Task: estimate the PBE result for Si_Ga in cubic GaPt [No. 198] (1 of 16 replaced).
Answer: density of states within about 0.4 eV of the Fermi level 0.180 states/eV per atom

Q: What does PW91 give for hexagonal Li₉Ge₄ [No. 194]?
A: The density of states within about 0.4 eV of the Fermi level is 0.206 states/eV per atom.

Q: What does PBEsol give for cubic Sn₄Cu₃O₁₂ [No. 204]?
A: The density of states within about 0.4 eV of the Fermi level is 0.322 states/eV per atom, the spin polarisation near the Fermi level is 33.29 % and the largest spin moment on one atom is 0.175 μB.

Q: What does LDA give for rock-salt ScN [Fm-3m]?
A: The density of states within about 0.4 eV of the Fermi level is 0.042 states/eV per atom.

Q: What does r2SCAN give for Cuᵢ⁰ in hexagonal Sn₃CuZr₅ [No. 193] (calculated in a cell of 36 atoms)?
A: The density of states within about 0.4 eV of the Fermi level is 0.651 states/eV per atom.

Task: estimate the LDA result for P substituting for N (next to 2 Ti and 4 Zr) in Ti2ZrCN2 [I4mm] (1 in 10).
Answer: density of states within about 0.4 eV of the Fermi level 0.344 states/eV per atom

Q: What does PBEsol give for eta-Zn₂Mg [No. 194]?
A: The density of states within about 0.4 eV of the Fermi level is 0.263 states/eV per atom.

Task: estimate the r2SCAN result for WTa2Al9 [Fmmm].
Answer: density of states within about 0.4 eV of the Fermi level 0.248 states/eV per atom